DFT results

Ru on Hf's site in a stack of amorphous HfO2 between Ru(0001) electrodes, 7-fold O-coordinated site in a-HfO2, 8.5 Å from the electrode's outermost plane at interface 1, 10.5×10¹³ cm⁻² / HSE (remark: one site in one model; includes a wider rearrangement of the stack; includes a false magnetism of the electrode; far spins add noise; a hybrid's energy for a metal is a doubtful reference; not checked against measurements) / defect formation energy with EF at the electrode Fermi level, relative to bulk hcp Ru and hcp Hf 7.00 eV
H on O's site in a stack of amorphous HfO2 and amorphous SiO2 between TiN(001) electrodes with 1.7 more O per nm², 2.1 Å from the electrode's outer plane at interface 2 (with the amorphous SiO2), at a site bonded to 1 Si + 1 Ti, 8.6×10¹³ per cm² / HSE (remark: one site in one model; not checked against measurements) / formation energy with EF at the electrode Fermi level, relative to H2 and O2 molecules 4.30 eV